{"compound": "Cs2CdGeTe4", "space_group": "I-42m", "system": "(100) surface, 13.5 Å film", "method": "WC", "remark": "doubtful: it includes the strain energy of another functional's geometry", "surface energy [J/m2]": 0.2}
{"compound": "calcium tungsten boride (CaW2B6)", "space_group": "Immm, no. 71", "system": "neutral Ca_W defect, 27-atom simulation cell, with respect to the elemental phases", "method": "r2SCAN", "remark": "doubtful", "formation energy [eV]": 3.8}
{"compound": "titanium tungsten boride (TiWB2)", "space_group": "Pmc2_1, no. 26", "method": "HSE06", "remark": "doubtful: it includes the strain energy of another functional's geometry", "formation energy [eV/atom]": -0.9}
{"compound": "Ca-Cu-Ga compound Ca2Cu3Ga2", "space_group": "C2/m, no. 12", "system": "Sn_Ga defect, site fraction 1/8", "method": "PBEsol", "density of states within about 0.4 eV of the Fermi level [states/eV per atom]": 0.478}
{"compound": "zinc molybdenum fluoride (ZnMoF6)", "system": "Nb_Mo defect in a sheet, site fraction 1/4", "method": "PBEsol", "net spin moment of the cell [μB]": 7, "largest spin moment on one atom [μB]": 1.369}
{"compound": "Ge3 Se1 Te2(11-20) surface", "space_group": "P3m1, no. 156", "system": "4.1 Å thick film", "method": "LAK", "electron affinity [eV]": 4.0}
{"compound": "tantalum cobalt iridium germanide (Ta2CoIrGe2)", "space_group": "Cmm2, no. 35", "method": "r2SCAN", "energy of mixing from TaCoGe and TaIrGe in the P-43m structure [meV/atom]": 17.97}
{"compound": "potassium copper selenide (KCu3Se2)", "space_group": "C2/m, no. 12", "method": "r2SCAN", "lattice constant a [Å]": 15.17, "lattice constant b [Å]": 3.995, "lattice constant c [Å]": 8.398}